r2SCAN on r2SCAN+rVV10 geometries run on O-covered Mo(110) (0.50 ML, threefold sites, 2×1), surface Mo atom (bonded to 2 O and 10 Mo, and to Cl of the adsorbate; 1.1 Å below the adsorbate-free surface's top heavy atom) beside reacted SiHCl3 (split into Cl2HSi (on O) and Cl (on Mo)), coverage 0.89 per nm² (remark: other products may be lower) finished: Bader charge of Mo (ground state) = 0.61 e, Bader charge of Mo (with the core hole, counting its charge) = 0.17 e